* Mn₂Pt₃Zn [P-3m1, No. 164], lattice parameters set to Mn₂Co₃Zn values: PBEsol+DMFT largest long-lived d-shell local moment in the paramagnetic state 3.499 μB, largest instantaneous d-shell magnetic moment 3.657 μB
* FePt6Ag [I4/mmm]: PBEsol+DMFT largest long-lived d-shell local moment in the paramagnetic state 2.962 μB, largest instantaneous d-shell magnetic moment 3.106 μB
* AgAuNiBi [P3m1, No. 156]: PBEsol+DMFT largest long-lived d-shell local moment in the paramagnetic state 0.110 μB, largest instantaneous d-shell magnetic moment 0.964 μB, quasiparticle mass enhancement 1/Z 1.322
* Ti₂AlN MAX phase, biaxially strained by -1.5% in the (11-20) plane: PBEsol+DMFT largest long-lived d-shell local moment in the paramagnetic state 0.067 μB, largest instantaneous d-shell magnetic moment 1.553 μB, quasiparticle mass enhancement 1/Z 1.160
* TiVMo2O6 [R3], +1% uniaxial strain along [0001]: PBEsol+DMFT largest long-lived d-shell local moment in the paramagnetic state 1.524 μB, largest instantaneous d-shell magnetic moment 2.124 μB
* Fe₆AlGe [P4/mmm, No. 123]: PBEsol+DMFT largest long-lived d-shell local moment in the paramagnetic state 1.707 μB, largest instantaneous d-shell magnetic moment 2.287 μB
* RuCo3Ni [R3m]: PBEsol+DMFT largest long-lived d-shell local moment in the paramagnetic state 0.886 μB, largest instantaneous d-shell magnetic moment 1.656 μB, quasiparticle mass enhancement 1/Z 2.045
* VGe2 [P6222], +3.6% biaxial strain in the (11-20) plane, other dimensions held: PBEsol+DMFT largest long-lived d-shell local moment in the paramagnetic state 0.412 μB, largest instantaneous d-shell magnetic moment 1.972 μB, quasiparticle mass enhancement 1/Z 1.376
* LaMnGe [P4/nmm], +2% uniaxial strain along [001], other dimensions held: PBEsol+DMFT largest long-lived d-shell local moment in the paramagnetic state 2.555 μB, largest instantaneous d-shell magnetic moment 3.013 μB
* cobalt [Fm-3m, No. 225], -2% [001] uniaxial strain: PBEsol+DMFT largest long-lived d-shell local moment in the paramagnetic state 0.652 μB, largest instantaneous d-shell magnetic moment 1.588 μB, quasiparticle mass enhancement 1/Z 2.076
* FeIr₂Co [Pmmn, No. 59], (001) biaxial strain, ε_∥ = +2%, ε_⊥ = 0: PBEsol+DMFT largest long-lived d-shell local moment in the paramagnetic state 1.554 μB, largest instantaneous d-shell magnetic moment 2.282 μB, quasiparticle mass enhancement 1/Z 2.443
* Ni₇Sn₃ [C2/m, No. 12]: PBEsol+DMFT largest long-lived d-shell local moment in the paramagnetic state 0.086 μB, largest instantaneous d-shell magnetic moment 0.983 μB, quasiparticle mass enhancement 1/Z 1.420
* Ru₂Ir₉Co [P4/mmm, No. 123]: PBEsol+DMFT largest long-lived d-shell local moment in the paramagnetic state 0.360 μB, largest instantaneous d-shell magnetic moment 1.562 μB, quasiparticle mass enhancement 1/Z 1.133
* BeCo₂Si [P4/mmm, No. 123]: PBEsol+DMFT largest long-lived d-shell local moment in the paramagnetic state 0.108 μB, largest instantaneous d-shell magnetic moment 1.291 μB, quasiparticle mass enhancement 1/Z 1.335
* Co₆NiGe₂Si₂ [P3m1, No. 156]: PBEsol+DMFT largest long-lived d-shell local moment in the paramagnetic state 0.817 μB, largest instantaneous d-shell magnetic moment 1.587 μB, quasiparticle mass enhancement 1/Z 1.756
* CoNi₃Cu₂ [P3m1, No. 156], +2.4% [11-20] uniaxial strain: PBEsol+DMFT largest long-lived d-shell local moment in the paramagnetic state 1.050 μB, largest instantaneous d-shell magnetic moment 1.693 μB, quasiparticle mass enhancement 1/Z 2.329
* Rh4Zn3P [I4/mmm]: PBEsol+DMFT largest long-lived d-shell local moment in the paramagnetic state 0.000 μB, largest instantaneous d-shell magnetic moment 1.110 μB, quasiparticle mass enhancement 1/Z 1.099
* LaCo [P6₃/mmc, No. 194]: PBEsol+DMFT largest long-lived d-shell local moment in the paramagnetic state 0.437 μB, largest instantaneous d-shell magnetic moment 1.472 μB, quasiparticle mass enhancement 1/Z 1.774
* K₂CuAuBr₆ [I4/mmm, No. 139], lattice parameters set to K₂CuAuCl₆ values: PBEsol+DMFT largest long-lived d-shell local moment in the paramagnetic state 0.002 μB, largest instantaneous d-shell magnetic moment 0.290 μB
* Ti3Si [Pm-3n]: PBEsol+DMFT largest long-lived d-shell local moment in the paramagnetic state 0.238 μB, largest instantaneous d-shell magnetic moment 1.662 μB, quasiparticle mass enhancement 1/Z 1.242
* Hf₂Mn₃Ru [R-3m, No. 166]: PBEsol+DMFT largest long-lived d-shell local moment in the paramagnetic state 1.030 μB, largest instantaneous d-shell magnetic moment 2.267 μB, quasiparticle mass enhancement 1/Z 2.014
* LiSc₂Ni [P4/mmm, No. 123], lattice parameters set to MgSc₂Ni values: PBEsol+DMFT largest long-lived d-shell local moment in the paramagnetic state 0.070 μB, largest instantaneous d-shell magnetic moment 1.036 μB, quasiparticle mass enhancement 1/Z 1.070
* Co₃Ni [P6₃/mmc, No. 194]: PBEsol+DMFT largest long-lived d-shell local moment in the paramagnetic state 0.850 μB, largest instantaneous d-shell magnetic moment 1.624 μB, quasiparticle mass enhancement 1/Z 2.340
* MnSnGe [I4mm, No. 107]: PBEsol+DMFT largest long-lived d-shell local moment in the paramagnetic state 2.880 μB, largest instantaneous d-shell magnetic moment 3.192 μB